{"compound": "tantalum metal", "space_group": "Im-3m", "system": "substitutional Y (Y_Ta)", "method": "optB86b-vdW on r²SCAN geometries", "remark": "not checked against measurements; may not be converged with the cell's size", "solution energy of Y relative to bulk Y [eV]": 1.86}
{"compound": "wurtzite AlN", "space_group": "P63mc", "system": "B on Al's site next to Zr on Al's site, charge 0, spin 1/2, about C1 symmetry, nucleus: N with 4 Al at 1.90 to 1.92 Å, 3.5 Å from the atom with the most spin", "method": "hybrid DFT (HSE06)", "site-projected net spin of p character (PAW sphere) [electrons]": 0.005}
{"compound": "gaseous VHEt3", "system": "name: triethylhydridovanadium", "method": "ωB97M-V//ωB97X-D3(BJ)", "V 3d character of the excess-electron orbital in the relaxed anion [%]": 96, "root-mean-square radius of the excess electron's orbital at the optimized anion geometry [Å]": 1.0}
{"compound": "hexagonal lanthana", "system": "O–Si complex (O_i–Si_La), charge 0, spin 1/2, about C1 symmetry, nucleus: O with 1 Si at 1.66 Å and 3 La at 2.63 to 2.79 Å, 4.63 Å from the atom with the most spin", "method": "DD-PBE0 on HSE06 geometries", "remark": "this charge is never the stable one", "¹⁷O Fermi contact term [MHz]": -2.71, "anisotropic ¹⁷O hyperfine coupling constant b (A∥ = a + 2b) [MHz]": -3.23, "nuclear quadrupole coupling constant of ¹⁷O [MHz]": -3.26, "integrated spin magnetization in the atom's Voronoi volume [electrons]": 0.018}
{"compound": "B diffusion along the coincidence interface of Cu(111) with bcc Ta(110)", "system": "matched at 14:10 surface cells, rotated by 10.2°, Ta strained by 3.1% and -2.7%", "method": "DFT-PBEsol", "remark": "the same calculation in r2SCAN missed its lab check; an idealized interface", "energy of substitutional B above the most favourable B configuration there [eV]": 0.66, "E(B_i) − E(most stable B state there) [eV]": 0.00}
{"compound": "a free-standing (010) film of 2 cation layers cut from polar orthorhombic (Pca21) HfO2", "system": "polar axis c, in-plane lattice relaxed, with areas as cut, bare", "method": "r²SCAN+rVV10", "remark": "not checked against measurements; the film left that phase as it relaxed, and what it became depends on the search", "separation of cation layers 1 and 2 (layer 1 outermost, mean of the two faces) [Å]": 2.388}
{"compound": "indium zinc oxide (amorphous, 1 In per 3 Zn)", "system": "In atom (bonded to 6 O; 3.90 Å from the defect) at interstitial H (charge -1; as H on metal; nearest metals Zn at 1.7 Å, In at 1.9 Å, Zn at 2.2 Å, In at 2.5 Å and Zn at 2.9 Å)", "method": "DFT (r2SCAN)", "remark": "such values missed their lab check, which had only other elements; a learned potential made the glass; usually not the lowest form at this charge", "¹¹⁵In NQCC (C_Q) [MHz]": -213, "quadrupole asymmetry parameter η": 0.64}
{"compound": "rhombohedral Bi2Se3", "space_group": "R-3m", "system": "interstitial Pt", "method": "r²SCAN+rVV10", "r_min(Pt–Se), charge state q = +4 [Å]": 2.56, "r_min(Pt–Se), charge state q = +3 [Å]": 2.56, "r_min(Pt–Se), charge state q = 0 [Å]": 2.39}